DFT results

We ran DFT-LDA on LiKSe2 [P6_3/mmc] (remark: doubtful: it includes the strain energy of another functional's geometry) and found that its energy of formation is -0.81 eV per atom.

We ran PET-MAD-S 1.6 (machine-learned potential) on HgPbTe2 [P3m1] and found that its energy of formation is -0.25 eV per atom.

When La2Pd2Cd [P4/mbm] is calculated with PET-MAD-S 1.6 (machine-learned potential), the energy of formation is -0.80 eV per atom.

When Mg2SSe [R-3m] is calculated with DFT (PBEsol), the energy of formation is -1.37 eV per atom.

We ran WC on AlCuNi [P3m1] and found that its energy of formation is -0.22 eV per atom.

When Sc4Se3Te3 [P2/m] is calculated with PBE+D3(BJ), the energy of formation is -1.41 eV per atom.

We ran rVV10 on B3N2Sb [P63/mmc] and found that its energy of formation is 1.42 eV per atom.

We ran DFT (PBE) on SnGeSiTe6 [Cc] and found that its energy of formation is -0.02 eV per atom.

When Ti2HfPb3O9 [Cmmm] is calculated with LAK (remark: doubtful: it includes the strain energy of another functional's geometry), the energy of formation is -2.73 eV per atom.

When CsCl-type SiRu [Pm-3m] is calculated with rSCAN, the energy of formation is -0.61 eV per atom. In the lab, SiRu (phase not stated) shows a formation enthalpy of -67 kJ/mol, or -0.347 eV/atom (298 K).

We ran PET-MAD-S 1.6 (machine-learned potential) on Sn2Ga [P2] and found that its energy of formation is 0.15 eV per atom.

We ran PET-OMat-S (machine-learned potential) on NiCo3Si4 [R3] and found that its energy of formation is -0.57 eV per atom.

When Al2NP [P-6m2] is calculated with PBE+D3(BJ), the energy of formation is 0.19 eV per atom.

We ran MACE-MPA-0 (machine-learned potential) on Nb2O5 [Cmmm] and found that its energy of formation is -2.72 eV per atom. When Nb2O5 (phase not stated) is measured, the formation enthalpy is -1901 kJ/mol (298 K).

We ran DFT (PBEsol) on Sn3VO8 [P2] and found that its energy of formation is -1.89 eV per atom.

We ran DFT (r2SCAN) on NbHf5N6 [C2/m] and found that its energy of formation is -1.88 eV per atom.

We ran DFT (r2SCAN) on BiSbSe2Te [R3m] (remark: doubtful: it includes the strain energy of another functional's geometry) and found that its energy of formation is -0.24 eV per atom.

We ran DFT (PBE) on WNb6C2P5 [P3m1] (remark: doubtful: it includes the strain energy of another functional's geometry) and found that its energy of formation is -0.67 eV per atom.

We ran DFT (PBE) on MoVTiN3 [P3m1] and found that its energy of formation is -0.97 eV per atom.

We ran DFT (PBE) on PbTiBa2O6 [P4/mmm] and found that its energy of formation is -2.35 eV per atom.

We ran MACE-MPA-0 (machine-learned potential) on NbSi3C3Sn [P3m1] (remark: doubtful: it includes the strain energy of another functional's geometry) and found that its energy of formation is 0.01 eV per atom.

We ran PET-OMat-S (machine-learned potential) on Au3Eu [Fm-3m] and found that its energy of formation is -0.56 eV per atom.

When Li3MnB2O6 [P21/c] is calculated with PBE+U, the energy of formation is -2.54 eV per atom.

We ran DFT (PBEsol) on TiNbO4 [P-4m2] and found that its energy of formation is -2.79 eV per atom.

We ran PET-MAD-S 1.6+D3(BJ) (machine-learned potential) on Ga4Se3S [P3m1] and found that its energy of formation is -0.72 eV per atom.

We ran MACE-MPA-0 (machine-learned potential) on PtTe [R-3m] (remark: doubtful: it includes the strain energy of another functional's geometry) and found that its energy of formation is -0.37 eV per atom.

When In2B2N3As [Cm] is calculated with rev-vdW-DF2, the energy of formation is 0.04 eV per atom.

We ran DFT (PBE) on Sc2YN3 [Cmcm] and found that its energy of formation is -1.77 eV per atom.

When GeSi9C2 [Pm] is calculated with DFT (PBEsol), the energy of formation is 0.16 eV per atom.

We ran DFT-LDA on Al3YO6 [R3] (remark: doubtful: it includes the strain energy of another functional's geometry) and found that its energy of formation is -3.47 eV per atom.

We ran DFT (PBEsol) on W3HfO8 [P2/m] and found that its energy of formation is -2.26 eV per atom.

When a sheet of Al3TeSeS is calculated with revPBE (remark: doubtful: it includes the strain energy of another functional's geometry), the energy of formation is -0.63 eV per atom.